Relaxed structures from a DFT study of interstitial O near the interface of orthorhombic Hf0.5Zr0.5O2(100) on amorphous Al2O3

They can include metastable forms and reference structures, such as a clean host or a free molecule. Learned potentials proposed many of the starting structures, and made any amorphous part.

A periodic cell (Al108Hf50O363Zr50, charge -2), relaxed in HSE06:
571
Lattice="11.3553 11.343 0 -11.2586 11.343 0 0 0 24.4208" pbc="T T T"
O -4.153 15.304 0.045
O 7.156 15.292 0.032
O -7.703 8.169 0.114
O 3.616 8.175 0.123
O -3.764 8.656 0.103
O 7.534 8.67 0.111
O -6.835 10.785 0.099
O 4.469 10.784 0.098
O -5.063 12.944 0.088
O 6.242 12.936 0.09
O 1.374 3.391 0.165
O -2.685 6.091 0.168
O 1.413 14.721 0.17
O -6.561 15.84 0.234
O 4.746 15.83 0.227
O -2.637 17.442 0.176
O -1.234 10.057 0.399
O 10.072 10.064 0.402
O -0.177 6.448 0.515
O -9.506 10.984 0.523
O 1.791 10.979 0.53
O -2.275 13.526 0.508
O 9.049 13.524 0.524
O -0.132 17.788 0.528
Zr -4.903 11.116 0.938
Zr 6.409 11.106 0.936
Zr -2.445 4.234 1.147
Zr 4.143 6.386 1.063
Zr -9.353 12.979 1.127
Zr 1.953 12.971 1.133
Zr 4.185 17.724 1.052
Zr -0.205 8.298 1.233
Zr -2.396 15.586 1.151
Zr -0.161 19.644 1.23
Hf 1.074 5.06 1.422
Hf 1.119 16.399 1.423
Hf -3.757 7.198 1.5
Hf -8.066 9.729 1.456
Hf 3.243 9.733 1.464
Hf -5.723 14.389 1.465
Hf 5.581 14.383 1.463
Hf -3.704 18.553 1.51
Hf -1.393 11.953 1.555
Hf 9.919 11.951 1.556
O -7.487 13.177 1.797
O 3.818 13.173 1.8
O -3.16 10.958 1.955
O 8.147 10.96 1.966
O -0.664 4.061 2.085
O 1.536 8.609 2.074
O -0.618 15.392 2.082
O 1.577 19.954 2.078
O -5.387 6.174 2.232
O 5.927 6.184 2.239
O -1.861 7.918 2.416
O -1.812 19.267 2.428
O 0.415 1.144 2.489
O 2.796 5.647 2.526
O -6.224 10.218 2.458
O 5.085 10.218 2.464
O 0.46 12.486 2.492
O 2.84 16.989 2.525
O -3.956 14.762 2.559
O 7.347 14.755 2.554
O -7.457 8.004 2.727
O 3.854 8.007 2.74
O -5.21 12.569 2.702
O 6.094 12.566 2.706
O 1.622 3.407 2.786
O -2.947 5.665 2.793
O 1.666 14.748 2.794
O -2.894 17.014 2.804
O -0.764 10.296 2.885
O -0.712 21.639 2.888
O 0.381 6.427 3.086
O -4.213 8.549 3.082
O 7.098 8.55 3.105
O -8.66 10.952 3.113
O 2.646 10.955 3.116
O 0.426 17.76 3.102
O -1.864 13.122 3.21
O 9.445 13.12 3.216
O -6.378 15.3 3.213
O 4.922 15.294 3.211
Zr -2.526 9.652 3.701
Zr 8.789 9.657 3.715
Zr -6.916 11.983 3.721
Zr 4.392 11.982 3.728
Zr -0.161 2.892 3.778
Zr 2.111 7.436 3.792
Zr -0.117 14.238 3.784
Zr 2.157 18.778 3.788
Zr -4.723 5.13 3.861
Zr -4.669 16.479 3.869
Hf 3.074 4.091 4.114
Hf -1.422 6.368 4.068
Hf -5.982 8.657 4.077
Hf 5.328 8.657 4.094
Hf -10.503 10.898 4.106
Hf 0.799 10.901 4.108
Hf -3.699 13.193 4.077
Hf 7.607 13.185 4.075
Hf 3.118 15.434 4.118
Hf -1.375 17.718 4.085
O -3.567 11.129 4.62
O 7.735 11.121 4.637
O -8.064 13.374 4.624
O 3.241 13.374 4.631
O -1.282 4.343 4.665
O -5.853 6.626 4.695
O 5.456 6.625 4.704
O 0.962 8.87 4.653
O -1.239 15.691 4.669
O 1.008 20.21 4.661
O 0.156 1.288 5.122
O 2.42 5.834 5.12
O -2.082 8.105 5.075
O -6.611 10.398 5.102
O 4.697 10.398 5.118
O 0.203 12.634 5.125
O 2.465 17.179 5.125
O -2.036 19.454 5.099
O -4.314 14.886 5.18
O 6.991 14.878 5.172
O 1.326 3.552 5.406
O -3.201 5.828 5.364
O -7.745 8.133 5.372
O 3.567 8.131 5.388
O -5.441 12.646 5.372
O 5.863 12.642 5.378
O 1.372 14.899 5.419
O -3.154 17.182 5.388
O -0.909 10.374 5.458
O -0.866 21.716 5.459
O -0.165 6.582 5.796
O -4.661 8.874 5.763
O 6.636 8.869 5.804
O -9.203 11.105 5.823
O 2.104 11.104 5.828
O -2.406 13.385 5.821
O 8.9 13.378 5.822
O -6.899 15.656 5.832
O 4.404 15.654 5.831
O -0.124 17.929 5.818
Zr -2.552 4.086 6.407
Zr 4.237 6.374 6.413
Zr -0.294 8.636 6.413
Zr -4.788 10.906 6.383
Zr 6.514 10.907 6.403
Zr -9.305 13.137 6.408
Zr 2 13.137 6.413
Zr -2.504 15.436 6.42
Zr 4.28 17.718 6.405
Zr -0.247 19.982 6.421
Hf 0.972 5.152 6.721
Hf -3.534 7.427 6.689
Hf -8.045 9.707 6.736
Hf -1.281 11.964 6.735
Hf 10.03 11.964 6.735
Hf -5.76 14.227 6.746
Hf 5.54 14.224 6.743
Hf 1.017 16.499 6.739
Hf -3.483 18.776 6.729
Hf 3.262 9.709 6.75
O -5.218 6.268 7.229
O -0.719 4.001 7.299
O 6.086 6.283 7.255
O 1.538 8.61 7.302
O -2.993 10.843 7.307
O 8.315 10.838 7.328
O -7.476 13.085 7.299
O 3.828 13.079 7.306
O -0.673 15.351 7.305
O 1.583 19.957 7.314
O 0.46 1.125 7.723
O 2.741 5.681 7.698
O -1.778 7.951 7.741
O 0.506 12.466 7.728
O 7.31 14.764 7.739
O 2.786 17.029 7.708
O -6.255 10.223 7.765
O 5.052 10.22 7.797
O -3.993 14.777 7.751
O -1.725 19.313 7.783
O -2.848 5.676 7.966
O -7.397 7.97 7.979
O 3.903 7.972 8.009
O -5.114 12.514 8.037
O 6.186 12.508 8.04
O -2.798 17.036 7.995
O 1.618 3.402 8.051
O -0.675 10.212 8.054
O 1.658 14.753 8.07
O -0.611 21.561 8.053
O 0.401 6.316 8.432
O -4.137 8.54 8.385
O 7.178 8.528 8.462
O -8.612 10.826 8.489
O 2.692 10.832 8.496
O -1.847 13.146 8.472
O 9.459 13.129 8.475
O -6.347 15.341 8.482
O 4.951 15.341 8.479
O 0.439 17.653 8.466
Zr -0.185 2.864 9.047
Zr -4.664 5.166 8.992
Zr 2.137 7.392 9.013
Zr -6.86 11.934 9.049
Zr -4.616 16.519 9.017
Zr 2.189 18.745 9.02
Zr -2.491 9.709 9.1
Zr 8.856 9.722 9.113
Zr 4.435 11.941 9.059
Zr -0.151 14.232 9.06
Hf -1.401 6.389 9.335
Hf -10.465 10.801 9.318
Hf 0.824 10.83 9.301
Hf 3.117 4.001 9.371
Hf -5.904 8.599 9.379
Hf 5.398 8.583 9.421
Hf -3.642 13.215 9.419
Hf 7.66 13.198 9.419
Hf 3.159 15.36 9.385
Hf -1.359 17.744 9.386
O 5.383 6.543 9.825
O -5.905 6.555 9.79
O 0.971 8.829 9.923
O -1.207 4.375 9.983
O -3.556 11.208 9.957
O 7.72 11.182 9.987
O -8.043 13.315 9.955
O 3.242 13.324 9.951
O -1.203 15.721 9.992
O 0.997 20.155 9.953
O 2.468 5.736 10.227
O 2.526 17.103 10.243
O 0.215 1.19 10.289
O 0.252 12.559 10.285
O -4.209 14.959 10.331
O 7.104 14.952 10.309
O -1.948 8.116 10.384
O -6.519 10.349 10.442
O -3.211 5.898 10.517
O 4.743 10.344 10.501
O -1.938 19.47 10.457
O -7.756 8.097 10.619
O -0.987 10.445 10.645
O 10.306 10.435 10.645
O -3.189 17.255 10.552
O 1.319 3.48 10.707
O 3.542 8.065 10.671
O -5.501 12.712 10.718
O 5.791 12.707 10.717
O 1.354 14.858 10.744
O -4.399 8.924 10.892
O 6.795 8.916 11.015
O 8.95 13.385 11.144
O -0.159 6.621 11.161
O -9.153 10.938 11.203
O 2.113 10.949 11.2
O -2.361 13.38 11.164
O -6.893 15.573 11.223
O 4.433 15.587 11.213
O -0.125 17.961 11.224
Zr -9.39 12.9 11.537
Zr 1.897 12.926 11.545
Zr -2.684 4.171 11.639
Zr 4.11 6.275 11.639
Zr -0.226 8.767 11.645
Zr 4.206 17.651 11.594
Zr -4.788 10.86 11.688
Zr 6.491 10.882 11.716
Zr -2.644 15.518 11.668
Zr -0.184 20.108 11.71
Hf 0.802 5.053 11.878
Hf -3.385 7.429 11.933
Hf 0.874 16.414 11.964
Hf -3.363 18.779 11.989
Hf 3.378 9.548 12.117
Hf -7.875 9.53 12.156
Hf -1.273 11.958 12.18
Hf 10.035 11.967 12.182
Hf -5.955 14.057 12.246
O -5.316 6.847 12.277
O 5.898 6.854 12.33
Hf 5.346 14.089 12.258
O -0.867 4.137 12.629
O 2.353 5.947 12.714
O -2.873 10.695 12.719
O 8.402 10.724 12.725
O -0.824 15.481 12.655
O 1.508 8.543 12.791
O -7.883 13.346 12.8
O 3.417 13.355 12.773
O 2.498 17.219 12.758
O 0.365 1.678 12.914
O 0.39 12.985 12.925
O 7.15 14.731 12.941
O 1.573 19.872 12.86
O -5.992 9.695 12.951
O -4.175 14.698 12.957
O -2.961 5.716 13.077
O -1.596 8.098 13.115
O -0.187 10.363 13.113
O -2.954 17.067 13.087
O -0.095 21.779 13.056
O -7.397 7.678 13.24
O 5.18 9.809 13.157
O -5.252 12.219 13.226
O 6.069 12.29 13.215
O -1.55 19.536 13.235
O 3.809 7.705 13.446
O 1.338 3.922 13.846
Al -5.647 7.861 13.816
O -3.87 8.233 13.822
O 7.354 8.236 13.835
O -1.905 1.997 13.903
Al -0.364 3.006 13.926
Al 5.607 7.79 13.899
O 2.853 10.439 13.908
O -1.868 13.334 13.927
Al -0.326 14.336 13.944
O 1.38 15.203 13.868
Al 2.1 7.162 14.047
O -8.409 10.369 13.98
Al 2.265 18.502 14.024
Al -2.651 9.53 14.092
Al 8.502 9.574 14.131
O 4.529 15.066 14.148
O -6.842 15.197 14.106
Al 2.872 2.998 14.179
Al 1.186 9.921 14.201
Al 2.924 14.295 14.21
Al 1.193 21.356 14.225
Al -3.389 14.072 14.389
Al 7.944 14.098 14.366
O 0.32 6.379 14.472
O 0.498 17.751 14.483
Al -3.62 5.786 14.716
O -5.38 6.075 14.749
Al -1.113 7.378 14.727
O 5.968 6.108 14.796
Al -3.491 17.19 14.765
Al -5.019 11.615 14.87
Al 6.3 11.777 14.871
Al -0.856 18.975 14.88
Al 4.18 9.945 15.028
Al 4.507 5.204 15.202
O 7.502 10.59 15.247
Al 4.591 16.435 15.236
O 1.554 8.426 15.291
Al -7.403 9.63 15.33
O -3.592 10.556 15.268
O 0.489 20.108 15.346
O -3.222 4.181 15.395
Al 0.974 4.955 15.399
O 2.763 5.81 15.351
O -1.285 9.082 15.393
O -3.18 15.529 15.4
Al 1.036 16.3 15.418
O 2.839 16.836 15.435
O 2.821 19.467 15.379
O 5.256 8.541 15.492
O -5.939 8.55 15.456
O -4.354 13.129 15.49
O 6.985 13.227 15.511
O 2.309 2.372 15.628
O -0.508 3.89 15.563
O 0.767 10.986 15.646
O -10.497 11.192 15.641
O 2.358 13.485 15.564
O -0.456 15.228 15.582
O -1.722 20.731 15.595
O -2.363 6.614 15.723
O -2.205 18.035 15.739
O -6.392 11.195 15.829
O 4.921 11.392 15.81
O 3.204 9.91 16.542
Al 1.703 12.259 16.508
Al -9.582 12.432 16.536
Al -0.191 21.336 16.513
Al -1.946 4.015 16.628
Al -0.303 9.976 16.593
Al -1.899 15.373 16.635
Al 8.353 10.252 16.814
O -8.231 9.976 16.871
O 4.465 4.917 16.951
Al -5.143 8.156 16.98
Al 6.132 8.184 17.001
Al 2.178 8.618 16.955
Al -3.114 10.322 16.951
O 4.591 16.221 16.999
Al 2.205 19.865 16.992
O -2.208 2.35 17.22
O 1.16 5.226 17.224
Al -3.957 13.334 17.175
Al 7.403 13.3 17.205
O -2.202 13.692 17.218
O -3.411 8.641 17.331
O 1.187 16.577 17.257
O -4.608 6.467 17.414
O 7.824 8.65 17.411
O -1.506 10.931 17.432
O -4.597 17.819 17.402
Al 2.92 5.641 17.477
Al 4.306 10.99 17.5
O 9.903 10.957 17.49
Al -7.019 11.067 17.545
Al 2.991 16.928 17.465
Al -2.734 6.882 17.66
O 7.442 11.606 17.738
Al -2.692 18.258 17.668
O 0.508 1.517 17.804
O 3.05 7.362 17.782
O 0.687 9.161 17.817
O -3.948 11.655 17.779
O 0.517 12.738 17.754
O -5.941 9.393 17.926
O 5.285 9.408 17.925
O 2.812 11.966 17.86
O -8.409 12.211 17.861
O -4.819 14.571 17.903
Al -5.29 16.221 17.898
Al 6.076 16.196 17.926
O 3.099 18.641 17.881
O 0.731 20.486 17.86
O -2.334 5.075 17.984
O 6.563 14.544 17.969
O -2.322 16.427 17.983
Al -1.157 1.245 18.143
Al -1.156 12.587 18.134
O -0.978 7.132 18.27
O -0.945 18.457 18.322
Al 0.209 5.829 18.605
Al 0.27 17.178 18.642
O -6.194 11.634 19.023
O 5.126 11.652 18.961
Al 1.682 12.4 19.188
Al -9.595 12.457 19.198
O 3.09 5.328 19.306
Al 0.032 8.32 19.318
O 3.126 16.618 19.315
Al 0.08 19.668 19.325
Al 6.967 11.399 19.433
O 1.194 6.977 19.511
Al -4.381 11.424 19.488
Al -6.328 9.177 19.598
Al 4.968 9.194 19.606
O 1.228 18.312 19.579
O -3.328 6.797 19.74
O -1.124 13.4 19.744
O -5.4 16.29 19.666
O 5.929 16.282 19.682
O -3.302 18.148 19.744
O -1.172 2.055 19.765
O 1.652 2.841 19.828
O -0.482 4.695 19.765
Al 3.034 7.224 19.761
O 3.195 9.175 19.848
O 1.685 14.136 19.784
O -0.446 16.025 19.771
Al 3.083 18.536 19.769
O -6.326 7.447 19.893
O 4.963 7.46 19.873
O -8.085 9.17 19.893
Al -2.244 16.477 19.946
Al -2.286 5.115 19.963
O -10.764 11.208 20.013
O 0.523 11.177 20.011
O -1.48 8.89 20.149
O -2.562 11.466 20.127
O 8.745 11.45 20.17
O -1.429 20.234 20.169
O -3.189 3.667 20.339
Al 3.031 3.879 20.272
O 6.364 9.999 20.348
O -6.826 14.183 20.344
O 4.48 14.156 20.325
O -3.153 15.025 20.32
Al 3.068 15.177 20.266
Al 0.023 3.153 20.41
Al -5.001 6.453 20.362
Al 6.291 6.461 20.354
O -4.934 9.993 20.369
Al 4.523 12.401 20.425
O 6.817 12.941 20.355
O -4.494 12.97 20.371
Al 0.076 14.489 20.404
Al 6.313 14.699 20.433
O -8.476 11.87 20.511
O 2.833 11.853 20.497
Al -6.803 12.426 20.459
Al -5.002 14.727 20.458
Al -2.705 13.285 20.648
Al -1.084 10.584 20.677
Al 10.246 10.587 20.672
Al 8.604 13.257 20.66
Al -9.256 10.233 20.75
Al 2.048 10.224 20.758
O 0.817 8.924 20.984
O 0.861 20.295 20.999
Al -2.366 19.034 21.144
Al -2.407 7.682 21.152
O -1.985 5.977 21.57
O -1.948 17.329 21.567
O 3.03 7.161 21.826
O 3.083 18.482 21.832
O 2.498 4.29 21.966
O -3.568 8.705 22.041
O 7.734 8.716 22.043
O -6.26 11.643 21.988
O 5.05 11.634 21.971
O 2.52 15.608 21.954
O 0.164 2.741 22.128
O -4.879 6.253 22.098
Al -5.002 10.283 22.115
Al 6.325 10.287 22.097
O 0.21 14.066 22.12
O -4.856 17.608 22.092
O -5.055 14.885 22.278
O 6.238 14.869 22.264
Al 0.262 8.101 22.419
O -8.534 10.088 22.434
O 2.777 10.084 22.427
O -1.023 10.545 22.431
O 10.292 10.548 22.434
O -2.561 13.402 22.419
O 8.743 13.395 22.433
Al 0.303 19.452 22.418
O 0.461 6.344 22.458
O 0.501 17.691 22.468
O -6.016 8.883 22.586
O 5.292 8.892 22.574
Al 2.12 5.896 22.666
Al 2.158 17.224 22.657
Al -7.723 8.539 22.798
Al 3.591 8.544 22.812
Al 1.748 2.966 22.91
O -1.449 7.969 22.904
Al 1.788 14.294 22.916
O -1.407 19.315 22.918
Al -4.715 7.776 23.123
Al 6.589 7.785 23.125
Al -7.635 11.477 23.106
Al 3.684 11.478 23.096
Al -1.255 5.986 23.297
Al -1.212 17.336 23.293
Al -1.156 2.454 23.439
Al -2.47 9.564 23.415
Al 8.844 9.575 23.412
O -3.901 10.848 23.411
O 7.409 10.854 23.408
O -8.558 12.934 23.386
O 2.745 12.923 23.387
Al -1.109 13.8 23.435
Al 7.274 13.845 23.356
Al -4.013 13.855 23.373
Al -5.214 16.336 23.414
Al 6.093 16.323 23.405
O -1.279 4.213 23.787
O 0.803 8.923 23.843
Al 0.229 10.661 23.834
O -1.236 15.56 23.783
Al 0.283 22.007 23.829
O 0.847 20.265 23.85
O -0.178 1.081 24.239
O -0.14 12.421 24.237
O -5.394 6.682 24.344
O 5.919 6.688 24.347
O 2.421 5.831 24.392
O 2.464 17.155 24.386
